- POI3 (Pmn21), uniaxial [001] strain of +1%: PET-MAD-S 1.6+D3(BJ) (machine-learned potential) volume 37 Å³ per atom